First-principles data

formula & symmetry & case & method & remark & highest Γ-point phonon frequency [cm^-1] \\
\hline
CdTiSeO₆ & No. 149 & - & HSE06 & without LO-TO splitting & 725 \\
Be₃Hg₅S₆Se₂ & No. 156 & - & r²SCAN & without LO-TO splitting & 637 \\
BaSrSn₂Se₆ & No. 38 & - & MACE-MPA-0 (machine-learned potential) & without LO-TO splitting & 155 \\
H₂InBr₅ & No. 1 & - & PET-OMat-S+D3(BJ) (machine-learned potential) & without LO-TO splitting & 2235 \\
Cu2Co2PtNi & P4/mmm & - & r²SCAN & without LO-TO splitting & 273 \\
Ba2Mg & I4/mmm & - & PBEsol & without LO-TO splitting & 161 \\
HfMn₃P₂ & No. 107 & - & r²SCAN & without LO-TO splitting & 385 \\
Cs₂KCo₃Se₆ & No. 12 & under biaxial strain of -1.2% in the (100) plane & r²SCAN & without LO-TO splitting & 272 \\